Calculations on Cl at the Σ3 (110) twist grain boundary in bcc Mo (one solute atom per 0.84 nm²) with PBEsol (remark: the same calculation in r2SCAN missed its lab check) yield a min E$_{seg}$ vs. substitutional solute in bulk Mo (E$_{seg}$ < 0: segregation favored) of -0.51 eV.